Calculated properties

Y2CoAl4Ge2(101) in I4/mmm, film 8.0 angstroms in thickness / N12 / work function Φ: 3.65 eV
MnAu6Cd2 in C2/m / DFT-PBEsol (remark: not the ground state) / theoretical electronic band gap: 0.00 eV
BaAl2S4(100) in I422, film 3.8 angstroms in thickness / DFT-PBEsol / surface energy per unit area: 0.27 J/m²
In6P3AsSb2 in Pm, neutral indium monovacancy (site 4 of 6), 24-atom host supercell / GAM / theoretical highest occupied to lowest unoccupied eigenvalue gap: 0.000 eV
CaLaFe2O6 in R32, neutral iron monovacancy, 40-atom host supercell / HSEsol / total spin magnetic moment of the cell: 28 μ_B / maximum spin magnetic moment on a single atom: 3.930 μ_B
Y3Cu2Al(110) in P4/mmm, film 7.3 angstroms in thickness / DFT (LDA) / work function Φ: 3.63 eV
Mo2C in P-31m / r2SCAN+SOC / density of states within about 0.4 eV of the Fermi energy: 0.620 states/eV per atom
W3GaAl3Ge2(001) in C2, film 20.0 angstroms in thickness / DFT-r2SCAN / mean distance to the closest neighbouring atom: 2.604 angstrom / separation of the film's two opposite outermost atomic planes: 18.33 angstrom / minimum atomic pair distance r_min: 2.573 angstrom